DFT results

Rb2PtBr2Cl4 (I4/mmm) by DFT (PBE) => total magnetic moment per atom 0.0 μB per atom
WNiSi (Cmcm) by DFT (r2SCAN) => volume 12 Å³ per atom
Fe2Ni6N (Fm-3m, cubic) by DFT (PBEsol) (remark: the magnetic order is undecided) => maximum magnetic moment on an individual atom 3.02 μ_B, magnetisation μ_0M 1.15 T, abs((N_↑ − N_↓)/(N_↑ + N_↓)) at E_F 88 %, E(lowest non-FM order) − E(FM) 0.0 meV per magnetic atom
Li2BeGeO4 (P21/c) by hybrid DFT (HSE06) => calculated smallest direct band-gap energy E_g,dir 6.50 eV
Pb3CdO4Br2 (I-4m2) by r2SCAN+rVV10 => total magnetic moment per atom 0.0 μB per atom
Li2Ni3CuSi2 (P-4m2, tetragonal) by DFT (r2SCAN) => volume 11 Å³ per atom
Ni7In2Si8O26 (P1, triclinic) by r2SCAN+U (remark: the magnetic order is undecided) => total magnetic moment per atom 0.0 μB per atom
LaPtSb (P63mc, hexagonal) by r2SCAN+rVV10 => shear modulus 36 GPa, E 95 GPa
Cr2O3 (R-3c) by r2SCAN+U => K_0 233 GPa; vs measured: bulk modulus 231 GPa (eskolaite, corundum type, 300 K)
(S4Br2)(BBr3)2 (P1, triclinic) by r2SCAN+D4 => volume 32 Å³ per atom
iron(II) oxide (C2/m, monoclinic) by r2SCAN+U => ρ_calc 5.59 g/cc, density of states at the Fermi energy 0.15 per eV per atom; vs measured: FeO (Fm-3m): density 5900 kg/m³ (293 K)
CsNiI3 (Pm-3m, cubic) by r2SCAN+rVV10 fit to orders, Monte Carlo => Néel temperature T_N from a fit to the energies of magnetic orderings 579 K
AuBe2 (Fd-3m, cubic) by the RPA on formation and cohesion (on PBEsol's orbitals) => atomisation energy per atom within the random phase approximation (RPA) 3.33 eV atom⁻¹, E_f (RPA) -0.13 eV atom⁻¹
AuIn3Bi (P4/nmm, tetragonal) by DFT (r2SCAN) => ΔH_f -0.2 eV atom⁻¹
copper vanadium selenide (P-43m, cubic) by r2SCAN+rVV10 => total magnetic moment per atom 0.0 μB per atom
KCoN (P42/mmc, tetragonal) by DFT (r2SCAN) => total magnetic moment per atom 0.0 μB per atom
K2GeSe3 (P-1, triclinic) by hybrid DFT (HSE06) => calculated bandgap energy 2.8 eV
Sc3GaGe (Cmmm, orthorhombic) by DFT (r2SCAN) => volume 20 Å³ per atom
Cs3Fe2O3F3 (Cm, monoclinic) by r2SCAN+U => total magnetic moment per atom 0.0 μB per atom
ScRuGe (P-62m) by DFT (r2SCAN) => volume 16 Å³ per atom
Zr2Pt2InSb (I-42d, tetragonal) by DFT (PBE) => ΔH_f -1.0 eV atom⁻¹
Cs3NaAu4 (I-43m) by DFT (r2SCAN) => ρ_calc 6.81 g/cc, decomposition energy ΔE_d (compound minus competing phases) 113 meV atom⁻¹, cohesive energy E_c 2.35 eV atom⁻¹
K3PrO3 (C2/m, monoclinic) by DFT (r2SCAN) => ρ_calc 3.19 g/cc
CrF2 (Pbam) by r2SCANh => total magnetic moment per atom 0.0 μB per atom
Rb2PbCuBr6 (C2/c, monoclinic) by r2SCAN+rVV10 (remark: the magnetic order is undecided) => maximum magnetic moment on an individual atom 0.50 μ_B, magnetisation μ_0M 0.00 T, E(lowest non-FM order) − E(FM) -1 meV per magnetic atom
LiMg3S2Br3 (P3m1, trigonal) by r2SCAN+rVV10 => total magnetic moment per atom 0.0 μB per atom
Ca4La3As3 (P63mc, hexagonal) by DFT (PBE) => total magnetic moment per atom 0.0 μB per atom
V5F12 (P312, trigonal) by r2SCAN+U => maximum magnetic moment on an individual atom 2.23 μ_B, magnetisation μ_0M 0.40 T, abs((N_↑ − N_↓)/(N_↑ + N_↓)) at E_F 100 %, E(lowest non-FM order) − E(FM) -36 meV per magnetic atom
TiPtAl2 (Cmcm, orthorhombic) by DFT (r2SCAN) => maximum magnetic moment on an individual atom 0.55 μ_B, magnetisation μ_0M 0.00 T, abs((N_↑ − N_↓)/(N_↑ + N_↓)) at E_F 0.0 %, E(lowest non-FM order) − E(FM) -10 meV per magnetic atom
tetragonal diplatinum silicide by the RPA on formation and cohesion (on PBEsol's orbitals) => E_f (RPA) -0.68 eV atom⁻¹; vs measured: formation enthalpy -213 kJ/mol (298 K)
tellurium dioxide (Pnna, orthorhombic) by r2SCAN+D4 => ρ_calc 6.09 g/cc, decomposition energy ΔE_d (compound minus competing phases) 49 meV atom⁻¹; vs measured: TeO2 (tetragonal, P41212): density 5.99 g/cm³ (298 K, X-ray density)
Na3Cr4O12 (R3, rhombohedral) by r2SCAN+U => ρ_calc 3.04 g/cc, decomposition energy ΔE_d (compound minus competing phases) 39 meV atom⁻¹